CoNiTe4 (space group C2/m), (010) surface, 3.8 Å film; PBEsol; work function Φ 4.43 eV
Sc4ZrAg (space group P4/mmm), (110) surface, 9.0 Å film; SG4; N(E) within ~0.2 eV of EF 1.724 states/eV per atom